Within HISS, a Si dangling bond (backed by two Si and one Ge, a model of the Pb1 centre) near the interface of SiO₂ on pseudomorphic Si₀.₅Ge₀.₅(001) with the in-plane lattice constant of Si (1.0 Å into the Si0.5Ge0.5 from interface 1, total charge -1, reaction: Si-H → H in one of that atom's back bonds) (remark: one path at one site in one model; the bonds that change differ from those named; the same calculation in HSE06 missed its lab check) is found to have an energy of the final state relative to the neutral passivated site alone and an electron at the conduction edge of Si0.5Ge0.5 of 2.26 eV.